Computed values

PbHfS$_3$ in Pnma, #62 was studied in HSE06+D3, where its net spin moment equals 0.00 μB/atom.
Within revTPSS, Pd$_3$Te$_2$ in Cmcm, #63 is found to have a net spin moment of 0.00 μB/atom.
Ho$_3$CoSi$_2$ in Pnma, #62 was studied in r²SCAN (remark: 4f moments left out), where its net spin moment equals 0.02 μB/atom.
Within r²SCAN, K$_2$Dy$_4$Cu$_4$Se$_9$ in C2/m, #12 (remark: 4f moments left out) is found to have a net spin moment of 0.00 μB/atom.